DFT results

NbSnPtS₆ in R3 was studied in HISS+SOC, where its computed band gap equals 0.00 eV. Within PBE0, Cs₃RbOI₂ in Immm (+2% biaxial strain in the (001) plane) is found to have a computed band gap of 2.74 eV.